Computed values

## LaNiGa5 (space group No. 123)
SevenNet-0 (machine-learned potential) results
formation energy: -0.5 eV per atom

## Fe3B (triiron boride) (space group No. 121), biaxially strained by -2.4% in the (100) plane
PBEsol+DMFT results
largest local d moment surviving at long times in the paramagnet: 0.930 μB
largest instantaneous d-shell magnetic moment: 1.965 μB
quasiparticle mass renormalisation: 2.072

## Be3Zn3Se4Te2 (space group No. 156)
HLE17 results
calculated E_gap: 1.8 eV

## NbTaGe (space group No. 129)
rSCAN results
remark: doubtful: it includes the strain energy of another functional's geometry
formation energy: -0.4 eV per atom

## AgCuBi (space group No. 139), under uniaxial strain of +1.2% in the [100] direction
LDA results
N(E) within ~0.2 eV of E_F: 0.432 states/eV per atom
strain energy per atom: 0.577 meV/atom
σ_uniaxial (tensile > 0): 0.885 GPa

## FeCo2Ga4 (space group No. 139), biaxially strained by +1.2% in the (001) plane
PET-OMat-S (machine-learned potential) results
mean atomic volume: 14 A^3/atom

## LiCd2GaTe4 (space group I-42m)
PET-OMAD-S (machine-learned potential) results
Voigt–Reuss–Hill shear modulus: 13.03 GPa
Hill Young's modulus E_H: 34.65 GPa
single-crystal elastic constant C11: 45.34 GPa
single-crystal elastic constant C12: 27.27 GPa
single-crystal elastic constant C13: 28.80 GPa
single-crystal elastic constant C33: 44.08 GPa

## Sn3SeTe2 (space group P-3m1), P-3m1 order with 33% unlike pairs
PET-OMat-S (machine-learned potential) results
mean atomic volume: 31 A^3/atom

## Ba2In (space group P-62m)
r2SCAN+SOC results
mean atomic volume: 46 A^3/atom

## CrMo2SiN2 (space group No. 99)
PET-OMat-S (machine-learned potential) results
remark: without LO-TO splitting
maximum zone-center phonon frequency (no LO-TO splitting): 578 1/cm

## Hg3Cd5S7Se (space group No. 156), keeping the Hg3Zn5S7Se lattice
GGA-PBEsol results
average electron effective mass: 0.06 m_0

## C12H4Br4O2 (space group No. 14), at a pressure of 4 GPa
HSE06+D3(BJ) results
calculated minimum direct band gap: 1.546 eV